First-principles data

compound & symmetry & case & theory & remark & result & experiment \\
\hline
cubic TiTa$_{2}$Ru & F$\bar{4}$3m, cubic & 9 GPa & N12 & without LO-TO splitting & highest zone-center phonon 268 cm⁻¹ & - \\
monoclinic V$_{8}$Cr$_{3}$W & C2/m, monoclinic & - & PBEsol & - & bulk modulus 224 GPa & - \\
orthorhombic disilver selenide (Ag$_{2}$Se) & Cmcm, orthorhombic & with the lattice vectors of Ag$_{2}$S & r2SCAN & - & mean distance to the nearest neighbour 2.532 Å; mean distance from the Se site to its 5 nearest neighbours 2.562 Å & - \\
NaCl-type zinc telluride & - & - & r2SCAN & - & density 6.817 g/cm³; mean distance to the nearest neighbour 2.864 Å; lattice constant a 5.729 Å; mean distance from the Zn site to its 6 nearest neighbours 2.864 Å & ZnTe (cubic, F-43m): density = 5.636 g/cm³ (single crystal, 298 K) \\
InGa2AlSb4 & R3m & - & GAM & - & formation energy 0.00 eV per atom & - \\
monoclinic Cs$_{5}$RbCl$_{2}$Br$_{4}$ & C2/m, monoclinic & - & r2SCAN & - & volume 45.8 Å³ per atom & - \\
rhombohedral InGa$_{4}$As$_{2}$Sb$_{3}$ & R3m, rhombohedral & +1.5% [0001] uniaxial strain & PET-OMat-S (machine-learned potential) & - & lowest optical phonon at the zone centre (negative if imaginary) 32.02 cm⁻¹ & - \\
rhombohedral ordered GeS$_{0.6}$Se$_{0.4}$ & R$\bar{3}$m, rhombohedral & - & r2SCAN & - & bulk modulus 66 GPa & - \\